First-principles data

BHF₂ on Mo(321)
functional: rev-vdW-DF2
shortest bond from adsorbate B to surface Mo: 2.40 Å
shortest bond from adsorbate H to surface Mo: 1.86 Å
shortest bond from adsorbate F to surface Mo: 2.26 Å
longest F-B bond length within the adsorbate: 1.47 Å
B-H bond length within the adsorbate: 1.35 Å